compound  symmetry  system  theory  valence band maximum below the vacuum level [eV]
(01-1)-oriented triclinic Na2Ni(SeO4)2·2H2O surface  P-1  Na-terminated, with H beneath, from the bulk band edges  DFT-HSE06  7.2
(010)-oriented triclinic SrCaYBiO6 surface  P-1  O-terminated, with O and Ca beneath, from the bulk band edges  DFT-HSE06  7.3
BeBr2  Ibam  (110) surface, ending in Br over Br and 2 Be, from the bulk band edges  r2SCAN+rVV10  7.3
(110)-oriented tetragonal Cu2InGaSe4 surface  I-4  CuInSe2-terminated, with Se beneath, from the bulk band edges  DFT-r2SCAN  5.0
(101)-oriented orthorhombic monocalcium ferrite surface  Pnma  terminated by O (out of FeO), with O, Fe (out of FeO) and Ca beneath, from the bulk band edges  r2SCAN+U  6.6
(100)-oriented monoclinic PSe surface  P2_1/c  Se-terminated, with PSe beneath, from the bulk band edges  DFT-HSE06  6.0
(001)-oriented monoclinic Ca3AlN3 surface  P2_1/c  Ca-terminated, with N beneath, from the bulk band edges  DFT-r2SCAN  2.8
(100)-oriented orthorhombic BaMgH4 surface  Cmcm  BaMgH4-terminated, with BaMgH4 beneath, from the bulk band edges  DFT-HSE06  3.9